Simulation summary

Crystal  Space group  Method  Result
Cs2Pt3Se4  Fmmm, no. 69  Boltzmann equation in r²SCAN  relative coherence contribution to the lattice thermal conductivity at 300 K (BTE, r2SCAN) 4.23 %; lattice thermal conductivity anisotropy ratio κ_max/κ_min at 300 K (BTE, r2SCAN) 9.71; 300 K lattice thermal conductivity (LTC) in the lowest-κ direction from r2SCAN Boltzmann transport calculations 0.28 W/(m·K); mean relative phonon linewidth at 300 K (r2SCAN) 1.4 %; average lattice thermal conductivity at 300 K (r2SCAN) 1.81 W/(m·K)
tricalcium silicate (Ca3SiO5)  P6_3mc, no. 186  Boltzmann equation in r²SCAN  relative coherence contribution to the lattice thermal conductivity at 300 K (BTE, r2SCAN) 11.49 %; lattice thermal conductivity anisotropy ratio κ_max/κ_min at 300 K (BTE, r2SCAN) 1.01; 300 K lattice thermal conductivity (LTC) in the lowest-κ direction from r2SCAN Boltzmann transport calculations 3.54 W/(m·K); mean relative phonon linewidth at 300 K (r2SCAN) 2.5 %; r2SCAN BTE lattice thermal conductivity at 300 K, averaged over x, y and z 3.55 W/(m·K)
olivine-type Mn2SiS4  Pnma  Boltzmann equation in r²SCAN  relative coherence contribution to the lattice thermal conductivity at 300 K (BTE, r2SCAN) 11.75 %; average phonon broadening relative to mode frequency at 300 K from the BTE with the r2SCAN functional 2.82 %
yttrium pyrogermanate (Y2Ge2O7)  P2_1/m, no. 11  Boltzmann equation in r²SCAN  relative coherence contribution to the lattice thermal conductivity at 300 K (BTE, r2SCAN) 5.58 %; lattice thermal conductivity anisotropy ratio κ_max/κ_min at 300 K (BTE, r2SCAN) 1.32; 300 K lattice thermal conductivity (LTC) in the lowest-κ direction from r2SCAN Boltzmann transport calculations 5.94 W/(m·K); average phonon broadening relative to mode frequency at 300 K from the BTE with the r2SCAN functional 1.81 %; r2SCAN BTE lattice thermal conductivity at 300 K, averaged over x, y and z 6.71 W/(m·K); isotropically averaged lattice contribution to the thermal conductivity for a crystallite size of 20 nm at 300 K (DFT, r2SCAN) 2.49 W/(m·K)